Calculated properties

Crystal	Symmetry	System	Functional	Remark	Result
monoclinic dibarium titanate	-	-	DFT (PBEsol)	-	net magnetization 0.00 Bohr magnetons per atom
NaPd2S3 (sodium palladium sulfide)	#164	(0001) face	r2SCAN meta-GGA	-	surface energy per unit area 0.23 J m⁻²
Ca2Al2O5	Ima2	-	r2SCAN meta-GGA	-	theoretical minimum direct energy gap 4.35 eV
Co2TaSe2 (cobalt tantalum selenide)	#62	-	r²SCAN+rVV10	the magnetic order is undecided	maximum local magnetic moment 1.04 μB; saturation magnetization 0.00 T; absolute DOS spin polarization at E_F 0.00 %; energy of the lowest non-ferromagnetic order relative to the ferromagnetic state -13 meV per magnetic atom
Mg2CdTeSe2	#36	-	HSEsol	-	theoretical minimum direct energy gap 2.74 eV; theoretical band-gap energy (incl. SOC) 2.55 eV; volumetric mass density 4.33 g/cm³; decomposition energy (negative if stable) 60 meV/atom
Cd2UO5 (cadmium uranium oxide)	#15	(001) face	r2SCAN meta-GGA	-	surface energy per unit area 0.94 J m⁻²
Nb6AuSb (niobium gold antimonide)	#200	(210) face	r2SCAN meta-GGA	-	surface energy per unit area 1.98 J m⁻²
Mg(OTf)2	#148	-	r²SCAN+rVV10	-	volumetric mass density 2.50 g/cm³; decomposition energy (negative if stable) 144 meV/atom; E_coh 4.50 eV/atom
Zn8Ge8Sb15Te	#5	-	HSEsol	-	ΔE_f -0.03 eV/atom
Y5Sb4S	C2/m	-	r2SCAN meta-GGA	-	volumetric mass density 5.68 g/cm³; decomposition energy (negative if stable) 23 meV/atom; E_coh 4.92 eV/atom; DOS(E_F) 0.22 per eV per atom
CaIr2GaGe (calcium iridium gallium germanide)	#107	-	r2SCAN meta-GGA	-	B_0 126 GPa
Bi6TiO8(PO4)2	C2	-	r²SCAN+rVV10	-	net magnetization 0.00 Bohr magnetons per atom